## CaPbGa2O5 (space group Cm)
DFT-PBEsol results
mean atomic volume: 13 Å^3/atom

## SnFBr (space group C2/m)
DFT-HSE06 results
theoretical smallest valence-to-conduction band gap at the same k-point: 3.200 eV

## Sn2SiN4 (space group P21/m)
DFT-r2SCAN results
effective mass of electrons: 0.23 m_0

## β-gold monoselenide (space group C2/m)
optB88-vdW results
mean density of states in a window of roughly ±0.2 eV centred on EF: 0.134 states/eV per atom

## MgCdSe2 (space group P-4m2)
DFT-PBEsol results
mean atomic volume: 27 Å^3/atom

## Zr2InC (space group R3m)
r2SCAN+rVV10 results
mean density of states in a window of roughly ±0.2 eV centred on EF: 0.261 states/eV per atom
average electron speed at the Fermi level: 5.988 10⁵ m/s

## Al4NbZr (space group F-43m)
r2SCAN-L results
formation energy from the elements: -0.5 eV atom⁻¹

## Ru3Zr2Hf (space group P4/mmm)
DFT-HSE06 results
mean density of states in a window of roughly ±0.2 eV centred on EF: 0.173 states/eV per atom
modulus of rigidity (Hill average): 109.5 GPa
aggregate Young's modulus Y (VRH): 278.4 GPa
c11: 408.1 GPa
c12: 101.6 GPa
c13: 101.0 GPa

## CuLa5 (space group P4/mmm)
DFT-r2SCAN results
mean density of states in a window of roughly ±0.4 eV centred on EF: 1.405 states/eV per atom
highest zone-center phonon frequency of the computed cell: 107.1 1/cm

## VFeCoSn (space group F-43m)
DFT (LDA) results
net magnetic moment μ: 0.5 μ_B/atom

## HgZnS2 (space group I-42d)
CAM-B3LYP results
K0: 70 GPa

## SrBi2S6 (space group P-31m)
HISS results
theoretical E_gap: 0.9 eV